Computed values

2H-MoS2 (space group P63/mmc), N on S's site next to O on S's site, 2H polytype, at the measured lattice, charge -1, atom: O with 3 Mo at 2.08 Å and 1 N at 2.39 Å, part of the defect
functional: r2SCAN ΔSCF
remark: such values missed their lab check
core-level O 1s binding-energy shift (relative to O on S's site at charge 0): -0.69 eV
initial-state part of the O 1s shift (relative to O on S's site at charge 0): -0.67 eV
final-state (screening) part of the O 1s shift (relative to O on S's site at charge 0): -0.02 eV